monoclinic SSe7Ta2W2 (Pm); PBE+D3(BJ); density of states within about 0.4 eV of the Fermi level 0.361 states/eV per atom
trigonal Al3AsInN3 (P3m1), neutral As on the N site (next to 1 Al), under +3% of biaxial strain in the (0001) plane (on the ordered crystal's own axes), 32-atom cell; DFT-PBE; density of states within about 0.4 eV of the Fermi level 0.103 states/eV per atom
TiMoCo2Si2 (Pmn21); revPBE; density of states within about 0.4 eV of the Fermi level 0.665 states/eV per atom
tetragonal CoNiPd2 (P4/mmm), Co-site Cu, 12.5% Cu; DFT (LDA); density of states within about 0.4 eV of the Fermi level 1.458 states/eV per atom; spin polarisation near the Fermi level -63.15 %; net spin moment of the cell 24.24 μB; largest spin moment on one atom 1.968 μB
tetragonal WSi2 (I4/mmm), Ga substituting for Si, under -0.5% of biaxial strain in the (001) plane, 25% Ga; DFT-r2SCAN; density of states within about 0.4 eV of the Fermi level 0.271 states/eV per atom
alpha-OSn (P4/nmm), under +0.5% of biaxial strain in the (001) plane; DFT-r2SCAN; density of states within about 0.4 eV of the Fermi level 0.027 states/eV per atom
rhombohedral CNNb2 (R-3m), neutral C on the N site, 28-atom cell; DFT-r2SCAN; density of states within about 0.4 eV of the Fermi level 0.319 states/eV per atom
orthorhombic Pd4Pt2Si3 (Amm2); DFT-r2SCAN; density of states within about 0.4 eV of the Fermi level 0.188 states/eV per atom
trigonal MoN2V (P-3m1), neutral Mo vacancy, 36-atom cell; r2SCAN+rVV10; density of states within about 0.4 eV of the Fermi level 0.433 states/eV per atom
orthorhombic GeNiPtSi (Pmn2_1); DFT-PBEsol; density of states within about 0.4 eV of the Fermi level 0.294 states/eV per atom
simple cubic Se (Pm-3m); DFT-r2SCAN; density of states within about 0.4 eV of the Fermi level 0.481 states/eV per atom
rhombohedral BInP2 (R3m); DFT-r2SCAN; density of states within about 0.4 eV of the Fermi level 0.074 states/eV per atom
orthorhombic B2NbSc (Pmc2_1), neutral Sc on the Nb site, 32-atom cell; DFT-PBE; density of states within about 0.4 eV of the Fermi level 0.539 states/eV per atom
Si4CGe3 (R3m); DFT-r2SCAN; density of states within about 0.4 eV of the Fermi level 0.081 states/eV per atom
hexagonal LuTe (P6_3/mmc); DFT-PBEsol; density of states within about 0.4 eV of the Fermi level 0.688 states/eV per atom
A15 GaMo3, neutral Mo vacancy, 32-atom cell; DFT-PBE; density of states within about 0.4 eV of the Fermi level 0.590 states/eV per atom